Computed values

Formula; Method; Remark; Result
the reaction CCHCHC* → 2 CHC* on Ni(111); r²SCAN+rVV10//rev-vdW-DF2; the same calculation in rev-vdW-DF2 missed its lab check; activation barrier from the adsorbed reactant 1.32 eV
SiI2N(C(CH3)(NCH(CH3)2))(CH(CH3)2)* dissociation to I* + SiIN(C(CH3)(NCH(CH3)2))(CH(CH3)2)* over the nickel-terminated (100) facet of δ-Ni2Si (lattice constants b < a < c); r²SCAN+rVV10//rev-vdW-DF2; the same calculation in rev-vdW-DF2 missed its lab check; activation barrier from the adsorbed reactant 0.27 eV
the reaction (Cp)* → CHCHCHCHCH* on Si-terminated TaSi2(10-12); RPBE//rev-vdW-DF2; -; activation barrier from the adsorbed reactant 1.18 eV
the reaction Ni(cyclo[CCHCHCHCH])(Cp)* → Ni(Cp)* + cyclo[CCHCHCHCH]* on Al/Ni-terminated NiAl(110); RPBE//rev-vdW-DF2; the saddle has no imaginary mode on a rigid slab; activation barrier from the adsorbed reactant 0.33 eV
CH3NHC* dissociation to CH3NC* + H* at the (111) surface of iridium; r²SCAN+rVV10//rev-vdW-DF2; the same calculation in rev-vdW-DF2 missed its lab check; activation barrier from the adsorbed reactant 1.29 eV
HCHO* dissociation into CH2* + O* on ScSi(010) (Sc/Si termination, c < a < b setting); RPBE//rev-vdW-DF2; -; "activation barrier from the adsorbed reactant 1.26 eV; energy of the transition state relative to the gas-phase reactant -0.36 eV"
the reaction AlH2(CH3)* → AlH2* + CH3* on Al-terminated Al3Ti(110); RPBE//rev-vdW-DF2; -; "activation barrier from the adsorbed reactant 0.63 eV; energy of the transition state relative to the gas-phase reactant -0.87 eV"
SiHF2* dissociation to SiF2* + H* at the (111) surface of molybdenum; r²SCAN+rVV10//rev-vdW-DF2; the same calculation in rev-vdW-DF2 missed its lab check; activation barrier from the adsorbed reactant 0.29 eV